Calculated properties

## Ti<sub>4</sub>CrAlN<sub>2</sub> in P-6m2
DFT-r2SCAN results
remark: doubtful
V/N: 13 Å³/atom

## indium(I) selenide in Pnnm, at 4 GPa
DFT-r2SCAN results
V/N: 26 Å³/atom

## Al<sub>2</sub>Zr<sub>2</sub>TeSe in P4mm, -1% biaxial strain in the (110) plane
revTPSS results
V/N: 21 Å³/atom

## Ti4InPbN2 in P-6m2, -3.6% biaxial strain in the (0001) plane
MACE-MPA-0 (machine-learned potential) results
V/N: 14 Å³/atom

## Sc<sub>2</sub>FeAl<sub>4</sub>Sn<sub>2</sub> in I4/mmm
vdW-DF-cx results
V/N: 19 Å³/atom

## Rb<sub>3</sub>TaSeTe<sub>3</sub> in Cm, Cm order with 53% unlike pairs
DFT-PBEsol results
V/N: 40 Å³/atom

## Ge<sub>2</sub>Te<sub>3</sub> in P-31m, +0.5% uniaxial strain along [0001]
r2SCAN+rVV10 results
V/N: 30 Å³/atom

## ZnPbTi<sub>4</sub>N<sub>2</sub> in P-6m2
DFT-r2SCAN results
V/N: 14 Å³/atom

## BaSr<sub>3</sub>O<sub>4</sub> in Cmmm
MACE-MPA-0 (machine-learned potential) results
V/N: 19 Å³/atom

## La<sub>2</sub>Pd<sub>2</sub>Ag in Cmmm, -2% biaxial strain in the (001) plane
CHGNet 0.3.0 (machine-learned potential) results
V/N: 25 Å³/atom

## SrNiSeO<sub>6</sub> in P312
MS1 results
V/N: 13 Å³/atom

## LiCuZnHfS<sub>4</sub> in P222, +1% uniaxial strain along [010]
DFT-r2SCAN results
V/N: 20 Å³/atom

## MgCd2Hg2S5 in R3m
DFT-HSE06 results
V/N: 25 Å³/atom

## Hf<sub>4</sub>SiC<sub>5</sub> in R3m
r2SCAN+rVV10 results
V/N: 15 Å³/atom

## RbMg3CdP3 in Pmm2
DFT (LDA) results
V/N: 23 Å³/atom

## CrIr<sub>7</sub> in Fm-3m, -1.5% biaxial strain in the (111) plane
DFT-r2SCAN results
remark: doubtful
V/N: 14 Å³/atom